Simulation summary

tetragonal Cu2CrSe4 (space group I-42m, #121), freestanding sheet, 2-layer stack; HISS; VBM depth below vacuum 5.66 eV
hexagonal Hf3IrAl3Si2(10-10) slab (space group P-62m, #189), 22.7 Å thin film; DFT-HSE06; workfunction 3.58 eV
rhombohedral SnGe4S2Se3 (space group R3m, #160); r2SCAN-L (remark: doubtful: it includes the strain energy of another functional's geometry); ΔH_f -0.22 eV/atom
orthorhombic Pt5Ga3 (space group Pbam, #55); DFT-HSE06; calculated E_g 0.00 eV
wurtz-stannite MgCu2SiS4, Hf dopant on a Cu site, substitution level 1/8; TM; total magnetic moment per cell 0.998 μ_B
monoclinic CsLiCd3O4 (space group Cm, #8), neutral Cd vacancy (site 3 of 3), 27-atom host supercell, chemical potentials taken from the elemental phases; DFT-r2SCAN; formation enthalpy 4.49 eV
monoclinic KGeF3(100) slab (space group P2_1/m, #11), 13.5 Å thin film; SOGGA; VBM depth below vacuum 5.10 eV
rhombohedral Ni2AgSn4 (space group R-3m, #166); DFT-PBEsol; bulk elastic modulus 95 GPa
EuCo2P2 (space group I4/mmm), (100) surface, 7.6 Å film; DFT-r2SCAN; total magnetic moment per atom 1.37 μB per atom
rhombohedral MgLa3Zn4 (space group R-3m, #166); DFT-r2SCAN; ΔH_f -0.28 eV/atom
kesterite Cu2ZnGeSe4; WC (remark: doubtful: it includes the strain energy of another functional's geometry); ΔH_f -0.26 eV/atom
triclinic SnZnO2(001) slab (space group P-1, #2), 4.4 Å thin film; DFT (LDA); VBM depth below vacuum 5.65 eV
tetragonal NbPd6Zn (space group P4/mmm, #123); r2SCAN-L; DOS within ~0.4 eV of E_F 0.500 states/eV per atom
rhombohedral In3GaPSb3 (space group R3m, #160), neutral Ga interstitial, 32-atom simulation cell; DFT-r2SCAN (remark: doubtful: the result may have an error that comes from the set-up or the analysis); largest displacement magnitude among host-lattice atoms 2.648 Å
cubic Cs6TeSO8F2 (space group F-43m, #216); vdW-DF3-opt1 (remark: doubtful: it includes the strain energy of another functional's geometry); ΔE_mix vs. P-43m Cs3TeO4F and P-43m Cs3SO4F 8.246 meV/atom
trigonal BeSe (space group P-3m1, #164); PBEsol+D3; calculated maximum bandgap in the neighbourhood of the Fermi energy 4.050 eV; calculated energy of the lowest unoccupied state relative to the highest occupied state 4.050 eV; vs lab value: BeSe (F-43m): band gap = 4.0 eV
La2Pd2Ge, (100)-oriented film, thickness ≈ 11 Å, indices referred to the ordered cell; DFT-r2SCAN; workfunction 2.64 eV
Ni6SnSe2 (space group I4mm), (100) surface, 5.5 Å film; DFT-r2SCAN; calculated E_g 0.00 eV
Cu5PdAu6In4 (space group Fmmm); DFT-r2SCAN; ΔH_f -0.13 eV/atom
tetragonal TaNb7 (space group I4/mmm, #139), neutral Ta vacancy, 32-atom simulation cell; DFT-HSE06; DOS within ~0.4 eV of E_F 1.150 states/eV per atom
trigonal Sc10Ge3Te3 (space group P31m, #157), As dopant on a Ge site, substitution level 1/9; DFT-r2SCAN; substitutional energy -0.73 eV
cubic Fr2LiYAt6 (space group Fm-3m, #225), Se dopant on an At site, substitution level 1/24; DFT-r2SCAN; calculated maximum bandgap in the neighbourhood of the Fermi energy 2.936 eV; calculated energy of the lowest unoccupied state relative to the highest occupied state 0.000 eV
MgZn2Te3 (space group Cc), (010) surface, 6.6 Å film; DFT-HSE06; calculated E_g 2.65 eV
MnCoPt6 (space group P4/mmm), neutral Co vacancy, 32-atom cell; DFT-r2SCAN (remark: not the ground state); average displacement of first-nearest-neighbor atoms away from the defect site -0.015 Å; largest displacement magnitude among host-lattice atoms 0.016 Å